Simulation summary

| compound | space group | theory | remark | E − EZB [meV atom⁻¹] |
|---|---|---|---|---|
| rock-salt BP | - | MACE-MPA-0 (machine-learned potential) | - | 1021 |
| CdS | P3121 | TPSS | doubtful: it includes the strain energy of another functional's geometry | 76.17 |